r²SCAN run on cubic BeSe(111) slab (F-43m, no. 216), asymmetric Be/Se-terminated (1×1) slab, 20.9 Å thick, cut across a 2.24 Å interlayer gap and relaxed (remark: may depend on the slab's thickness) finished: electron work function (on the side cut with Be outermost) = 2.89 eV, electron work function (on the side cut with Se outermost) = 7.12 eV
r²SCAN run on Ir (Fm-3m), cleavage through a sheet of interstitial H in the (111) plane, 15.63 H per nm² or 1 per primitive cell of the plane, neutral cell, cut between atomic planes 2.22 Å apart, with H on the relaxed surface after cleaving finished: electron work function (of the face with H) = 5.55 eV
r²SCAN run on hexagonal Re(10-11) slab (P63/mmc, no. 194), 16.8 Å thick slab, relaxed (1×1) surface, cleaved between atomic layers 1.75 Å apart (remark: in r2SCAN the structure is unstable, or nearly so, even before it's strained) finished: electron work function = 5.00 eV; vs experiment: Re (hcp, P63/mmc): work function = 4.72 eV
r²SCAN run on Cu (Fm-3m), cleavage through a sheet of interstitial B in the (100) plane, 3.92 B per nm² or 1 per 4 primitive cells of the plane, neutral cell, cut between atomic planes 1.79 Å apart, with B on the relaxed surface after cleaving finished: electron work function (of the face with B) = 5.12 eV
RPBE on rescaled PBEsol geometries run on cubic Pt(701) slab (Fm-3m, no. 225), stepped surface with (100) terraces, unreconstructed (remark: not checked against measurements) finished: electron work function = 5.40 eV; vs experiment: Pt (Fm-3m): work function = 5.36 eV (average over surfaces)
r²SCAN run on cubic NiGa(100) slab (Pm-3m, no. 221), asymmetric Ga/Ni-terminated (1×1) slab, 17.3 Å thick, cut across a 1.44 Å interlayer gap and relaxed (remark: r2SCAN probably overstates the clean faces' magnetism) finished: electron work function (on the side cut with Ga outermost) = 4.40 eV, electron work function (on the side cut with Ni outermost) = 4.68 eV
GGA-PBEsol run on CoSi2(597) slab, CaF2 type, unreconstructed, vicinal of (111), intact Si-Co-Si terrace layer, 2nd lowest-energy edge (PBEsol, midpoint μ), min. CN = 5 at Si, stoichiometric (remark: not checked against measurements) finished: electron work function = 4.95 eV
r²SCAN run on Mg (P63/mmc), (01-12) surface, 16.9 Å slab, with a stepped cut in a cell of 3.17 × 15.06 Å finished: electron work function = 3.74 eV; vs experiment: Mg (phase not stated): work function = 3.66 eV (relatively uncertain value, photoemission)
LDA on rescaled PBEsol geometries run on cubic W(701) slab (Im-3m, no. 229), stepped surface with (100) terraces, unreconstructed (remark: not checked against measurements) finished: electron work function = 4.39 eV; vs experiment: W (Im-3m): work function = 4.5 eV (bulk metal)
GGA-PBEsol run on Al(111) with 25% of its top-layer atoms replaced by Ru (remark: the added element's arrangement is assumed) finished: electron work function = 4.23 eV
r²SCAN run on VAl3 (I4/mmm), (110) surface, D022 structure, 15.9 Å slab, relaxed in the 1×1 cell, cut between atomic planes 1.32 Å apart, with Al outermost on one side and V and Al on the other (remark: r2SCAN probably overstates the clean faces' magnetism) finished: electron work function (on the side cut with Al outermost) = 3.91 eV, electron work function (on the side cut with V and Al outermost) = 4.57 eV
r²SCAN run on cubic NbC(111) slab (Fm-3m, no. 225), 15.5 Å thick slab, stepped cut, 6.34 × 6.34 Å surface cell, γ = 60° (remark: r2SCAN probably overstates the clean faces' magnetism; may depend on the slab's thickness) finished: electron work function (the lower of its 2 distinct values) = 4.73 eV
RPBE on rescaled PBEsol geometries run on hexagonal Co(6-1-50) slab (P63/mmc, no. 194), non-reconstructed, misoriented from (10-10), terraces capped by a narrowly spaced plane pair, energetically preferred edge termination at the PBEsol level, its lowest-coordination site being Co with 7 nearest neighbors (remark: not checked against measurements) finished: electron work function = 4.39 eV; vs experiment: Co (phase not stated): work function = 5 eV (typical literature value)